Computed values

According to r2SCAN-D4/SMD//B3LYP-D4, the cleavage of the Si–N bond of the silicon nitride cluster model Si(NH2)2(OH)-NHSiH3 by HF in aqueous solution (extra explicit waters: 6, etchant: 1 M, mechanism: associative) (remark: this method missed its lab check; in ωB97M-V/SMD it lies below a neighboring minimum, so is no barrier from that side) has a Gibbs energy of the sixth transition state relative to the separated reactants (H transfer, 25 °C) of -49.8 kJ/mol.